Simulation summary

Crystal & Symmetry & System & Theory & Remark & Result \\
\hline
Sb4SeS & P-3m1 & same cell size and shape as Bi4SeS & rVV10 & - & density of electronic states g(E) within roughly 0.4 eV on either side of the Fermi level 0.577 states/eV per atom \\
Ir3Zn4 & R-3m & - & HSE06 & - & stiffness matrix element C33 254.3 GPa; stiffness matrix element C44 35.24 GPa; Poisson's ratio (Voigt–Reuss–Hill average) 0.368; vL (polycrystal) 4.219 km/s; isotropic aggregate VS 1.930 km/s; Debye temperature ΘD from the average sound velocity 262.8 K \\
C7H6ClNO2 & P-1 & - & LDA & - & mh* (harmonic average over directions) 2.872 mₑ \\
Y3ScO6 & R-3 & at 16 GPa & HSE06+BSE & - & ground-state direct-exciton binding energy 0.890 eV; lowest bright exciton energy 5.894 eV; refractive index at 589 nm including excitonic effects 2.068 \\
HfFeNiSi2 & I-4m2 & - & PBEsol & - & stiffness matrix element C33 335.9 GPa; stiffness matrix element C44 111.7 GPa; Poisson's ratio (Voigt–Reuss–Hill average) 0.278; vL (polycrystal) 6.198 km/s; isotropic aggregate VS 3.436 km/s; Debye temperature ΘD from the average sound velocity 482.7 K \\
ScGa2 & Cmcm & - & HSE06 & - & density of electronic states g(E) within roughly 0.2 eV on either side of the Fermi level 0.425 states/eV per atom \\
Cd2Hg2ZnSe3S2 & Cm & (100) biaxial strain, ε = +2% & Stillinger-Weber (force field) & - & atomic volume 26.2 Å^3/atom \\
NbMo6Cr & Cmmm & - & SevenNet-0 (machine-learned potential) & without LO-TO splitting & highest-frequency Γ mode without LO–TO splitting 210 cm-1 \\
Sc2FeAl4Ge2 & I4/mmm & - & PBEsol & - & incompressibility 102 GPa \\
Cd2Mg6S5Te3 & P3m1 & +0.5% biaxial strain in the (0001) plane & HSE06 & - & ε⊥ (normal to the (0001) plane) -0.392 % \\
InSb & Cmcm & - & HSE06 & - & density of electronic states g(E) within roughly 0.4 eV on either side of the Fermi level 0.322 states/eV per atom \\
Nb3NiO8 & Cm & - & OFR2 & - & net spin moment 0.16 Bohr magnetons per atom \\